the reaction Rh(Me-amd)(CO)2* → Rh(Me-amd)(CO)* + CO* on Rh(111) precovered with 5.1 C2H5 per nm² (1.57 nm² cell, Me-amd: N,N'-dimethylacetamidinate) was studied in r²SCAN+rVV10//rev-vdW-DF2 (remark: the same calculation in rev-vdW-DF2 missed its lab check on clean surfaces' barriers; the slab's lower magnetic state isn't used), where its change in transition-state energy from the clean surface, with both energies relative to the gas equals 1.88 eV. An H atom (of a hydroxyl; nearest O at 0.971 and 1.97 Å; its O has Zn at 1.93 Å (which has 4 O), Zn at 1.97 Å (3 O)) at interstitial H (charge -1; as a hydroxyl; nearest metals Zn at 2.4 Å, Zn at 2.5 Å, Zn at 2.6 Å, Zn at 2.6 Å and Ga at 3.2 Å) in non-crystalline Ga-Zn oxide of metal composition Ga:Zn = 1:2 was studied in DFT-r2SCAN (remark: such values missed their lab check, which had only other elements; a learned potential made the glass; metals trap two of the electrons, and in HSE06 such forms are almost never as stable as charge +1; includes a lasting rearrangement of the glass), where its ²H quadrupole coupling constant C_Q equals 0.276 MHz and its EFG asymmetry parameter η equals 0.03. neutral Ti–O bond hydrolysis in Ti(OH)₃–OTi(OH)₃ (TiO₂ cluster model) in water (hydrolytic cleavage in neat water with 6 additional explicit waters) was studied in PBE0-D3(BJ)/SMD//B3LYP-D4 (remark: this method missed its lab check; the change with temperature is unreliable; the metal has fewer neighbors than in many solids, so may react far more easily than its film; the metal may hold too few waters; ωB97M-V's barriers on metals are below measured ones; forms with a further bridge, which can be much lower, were left out), where its log10 of the per-bond transition state theory rate in s⁻¹ at 80 °C in pure H2O equals 4.7 and its log10 of the per-bond transition state theory rate in s⁻¹ at 160 °C in pure H2O equals 3.9. An N atom (in C9H24N3Zr; bonded to 2 C and Zr, and to Zr of the surface) of the adsorbed product of the step O-H* + Zr(NEtMe)4 → O-Zr(NEtMe)3* + HNEtMe on hydroxylated (001) face of monoclinic-phase ZrO₂ bearing 7.5 bridging OH groups per square nanometer (adsorbate coverage of 0.93 per nm²) was studied in r²SCAN ΔSCF on r²SCAN+rVV10 geometries (remark: its lab check passed, but had no case like this; the product may have lower forms), where its N 1s core-level binding energy (CLBE, from the surface's pre-adsorption vacuum level, aligned to one measured peak) equals 402.57 eV.